Calculated properties

| Formula | Symmetry | Functional | Result |
|---|---|---|---|
| Ag2AsSe3 | Imm2 | r²SCAN+rVV10 | shortest As–Se distance 2.37 Å; shortest Ag–Se distance 2.61 Å |
| BaMg3Al2 | C2/m | r2SCAN | Drude plasma frequency 3.32 eV; Fermi-surface rms average of v_F 4.94 ×10⁵ m/s; interconnect figure of merit ρλ 24.0 ×10⁻¹⁶ Ω m²; minimum unscreened plasma frequency 2.43 eV; ω_p,max 3.95 eV; figure of merit ρλ along the optimal transport axis 17.7 ×10⁻¹⁶ Ω m² |